First-principles data

Tb2Ti2O5S2 (I4/mmm) by r²SCAN (remark: 4f levels left out) → calculated band gap Eg 1.10 eV
NaPd2AlO6 (C2) by r2SCAN+rVV10 → magnetic moment 0.00 μ_B/atom
BOF (boron oxyfluoride) (Pca21) by r2SCAN+D4 → ρ 2.75 g/cm3, energy above the lowest-energy combination of other phases -15 meV per atom
Tm3NiGe4 (R3) by PBE → ρ 8.62 g/cm3, N(EF) 0.58 per eV per atom
Cu2PdI4 (P-1), nonmagnetic calculation by HSE06+D3 → calculated lowest direct bandgap 1.11 eV, ρ 6.33 g/cm3
MgZn2As2 (P-3m1) by HSE06 → calculated lowest direct bandgap 1.57 eV
CoOF (cobalt oxyfluoride) (Cm) by r2SCAN+U+rVV10 → formation energy -1.41 eV/atom
Mg4NiS5 (P-3m1) by r²SCAN → cell volume per atom 16.9 Å^3/atom
Li4SrN2 (I41/amd) by HSE06 → calculated lowest direct bandgap 2.13 eV, ρ 2.49 g/cm3, energy above the lowest-energy combination of other phases -14 meV per atom
TiFeSi (P-62m) by PBE → formation energy -0.72 eV/atom
RbClF4 (I4/mcm) by HSE06 → calculated lowest direct bandgap 5.63 eV
Zr4C3N (Pm-3m) by r²SCAN → formation energy -1.28 eV/atom
CaMgRhH5 (P4/nmm) by r²SCAN → cell volume per atom 10.2 Å^3/atom
Fe2OF4·2H2O (Cmce) by r2SCAN+U → magnetic moment 0.00 μ_B/atom
K2BaW2O8 (R-3m) by r²SCAN → ρ 5.24 g/cm3, energy above the lowest-energy combination of other phases 1 meV per atom, atomization energy per atom 5.87 eV/atom
Ca2FeReO6 (P21/c) by r²SCAN → formation energy -2.42 eV/atom
CaThO3 (Pnma) by r²SCAN → cell volume per atom 15.8 Å^3/atom
Sm3Zn11 (Immm) by PBE → B0 72 GPa
Hg2SO4 (mercury(I) sulfate) (P2/c) by HSE06 → calculated band gap Eg 3.20 eV
β-brass (CuZn) (Pm-3m), (110) surface by r²SCAN → surface energy σ 1.35 J/m2
SbICl2 (P-1) by r2SCAN+rVV10 → ρ 3.81 g/cm3, energy above the lowest-energy combination of other phases 34 meV per atom, atomization energy per atom 2.54 eV/atom
NaSr2Ni3 (P63/mmc) by r²SCAN → B0 27 GPa
NdSb7Te2 (R-3m) by r2SCAN+rVV10 (remark: 4f levels left out) → calculated band gap Eg 0.00 eV
Ti3B2 (P4/mbm) by r²SCAN → magnetic moment 0.00 μ_B/atom
BaSbO2(OH)3 (C2/m) by r2SCAN+rVV10 → calculated band gap Eg 3.68 eV
AgPtF6 (P-1) by r²SCAN → magnetic moment 0.00 μ_B/atom
SrPdGe (P213) by r²SCAN → cell volume per atom 24.3 Å^3/atom
MgNiCo3O8 (R3m) by r2SCAN+U → cell volume per atom 9.9 Å^3/atom
Mg2AlF7 (Cm) by HSE06 → formation energy -3.62 eV/atom
LaOI (P4/nmm) by HSE06+D3 → formation energy -3.02 eV/atom
Cu3CrF12 (R-3c) by r2SCAN+U → ρ 4.42 g/cm3, energy above the lowest-energy combination of other phases -1 meV per atom
xenotime-type dysprosium arsenate by r²SCAN → formation energy -2.63 eV/atom